DFT results

Within rev-vdW-DF2, SiHI2 adsorbate on delta-Ni2Si(100) indexed with b < a < c, Ni termination, precovered with Cl at 5.7 nm⁻² (1.05 nm² cell) is found to have a shortest I-Ni distance (adsorbate I, surface Ni) of 2.65 angstrom, a shortest Si-Ni distance (adsorbate Si, surface Ni) of 2.23 angstrom, a shortest H-Ni distance (adsorbate H, surface Ni) of 1.62 angstrom, a longest intra-adsorbate I-Si bond length of 2.65 angstrom and a d(Si–H) in the adsorbate of 1.62 angstrom.